Calculated properties

zinc blende InP, (N_P + O_P) complex, net charge +1 e by r²SCAN (remark: such values missed their lab check, which had only other elements; one k-point can split like atoms by about 0.3 eV) -> initial-state chemical shift of the indium 3d binding energy for one atom 1.6 Å from the centre of the defect, referenced to the perfect lattice 1.15 eV, mean In 3d BE shift vs. defect-free bulk in the initial-state approximation (2 atoms 3.1 Å from the defect centre, lower-valued of 2 groups at this distance) 0.47 eV, initial-state ΔE_B(In 3d) w.r.t. perfect crystal (avg. of 2 atoms at r = 3.1 Å from defect center, higher-valued of 2 site types at this r) 0.65 eV, mean initial-state P 2p binding energy shift of 2 atoms at 3.3 Å from the defect centre, relative to the pristine crystal 0.30 eV, initial-state chemical shift of the phosphorus 2p binding energy for one atom 3.6 Å from the centre of the defect, referenced to the perfect lattice 0.42 eV, initial-state chemical shift of the indium 3d binding energy for one atom 4.2 Å from the centre of the defect, referenced to the perfect lattice 0.68 eV